* B4P3As in Amm2, neutral B vacancy (next to 1 As and 3 P), 32-atom cell: GGA-PBEsol (remark: doubtful) net spin moment of the cell 0.436 μB, largest spin moment on one atom 0.042 μB
* melilite-type Ba2FeGe2O7, neutral missing Fe atom (V_Fe), 48-atom simulation cell: r²SCAN net spin moment of the cell 14 μB, largest spin moment on one atom 3.814 μB